1. Ge2P2S6 [R-3]: r²SCAN+rVV10 ΔHf -0.16 eV per atom
2. CuInCl2 [I-4m2]: r²SCAN ΔHf -0.76 eV per atom